Simulation summary

crystal	functional	remark	result
Mg(10-11) [P63/mmc] on CaO(100) [Fm-3m]	r²SCAN+rVV10	this method failed a lab check: work of separation	work of separation per unit area 0.575 J/m2
PdCu3(110) [Pm-3m] on NiSb2(010) [Pnnm]	r²SCAN+rVV10	-	work of separation per unit area 2.62 J/m2; shortest distance across the interface 2.49 angstrom; contact potential difference (CPD) -0.207 eV
Ag2GeS3(010) [Cmc21] on YOF(01-12) [R-3m], coincidence cell 2	r²SCAN+rVV10	-	work of separation per unit area 0.947 J/m2; shortest distance across the interface 1.82 angstrom; interface dipole potential step ΔV 1.17 eV
YSi(001) [Cmcm] on BeSe(110) [F-43m]	r²SCAN+rVV10	this method failed a lab check: work of separation	work of separation per unit area 1.07 J/m2
TiAl3(101) [I4/mmm] on CdTe(110) [F-43m]	r²SCAN+rVV10	-	shortest distance across the interface 2.57 angstrom; interface dipole potential step ΔV 0.290 eV
interface of Al0.6875Ga0.3125N with GaN on a (0001) GaN substrate	HSE06 with spin–orbit coupling	this method failed a lab check: barrier for holes	valence band offset Ev(Al0.6875Ga0.3125N) − Ev(GaN) -0.410 eV
Rh(110) [Fm-3m] on La2Zr2O7(110) [Fd-3m]	r²SCAN+rVV10	-	shortest distance across the interface 2.01 angstrom; interface dipole potential step ΔV 1.16 eV
Cmc21 Bi2GeO5(110) on I-42d ZnGeAs2(110)	r²SCAN+rVV10 with HSE06 band edges	-	valence band offset Ev(Bi2GeO5) − Ev(ZnGeAs2) -3.01 eV; conduction band offset Ec(Bi2GeO5) − Ec(ZnGeAs2) -0.501 eV
KErTe2(10-14) [R-3m]/CuGaSe2(110) [I-42d]	r²SCAN+rVV10 with HSE06 band edges	4f levels left out	valence band offset Ev(KErTe2) − Ev(CuGaSe2) 0.628 eV; conduction band offset Ec(KErTe2) − Ec(CuGaSe2) 0.911 eV
Sb2Se3(101) [Pnma]/BaTiO3(11-20) [R3m], coincidence cell 2	r²SCAN+rVV10 with HSE06 band edges	-	valence band offset Ev(Sb2Se3) − Ev(BaTiO3) 2.24 eV; conduction band offset Ec(Sb2Se3) − Ec(BaTiO3) -0.0849 eV
interface of InP with Hg0.25Cd0.75S0.375Se0.625 on a (110) InP substrate	HSE06 with spin–orbit coupling	-	valence band offset Ev(InP) − Ev(Hg0.25Cd0.75S0.375Se0.625) 0.239 eV; calculated Eg(InP) 1.38 eV; calculated Eg(Hg0.25Cd0.75S0.375Se0.625) 1.10 eV
Ru(10-10) [P63/mmc] on MgSe(100) [Fm-3m]	r²SCAN+rVV10	this method failed a lab check: work of separation	work of separation per unit area 1.60 J/m2